Computed values

| crystal | space group | system | theory | remark | average DOS within approximately ±0.2 eV of the Fermi level [states/eV per atom] |
|---|---|---|---|---|---|
| CsNaMgPb | No. 40 | ε_[001] = +1.5%, uniaxial | PBEsol+D3(BJ) | doubtful: the average over energy may be far from the value at the Fermi level itself, and can even change the other way | 0.405 |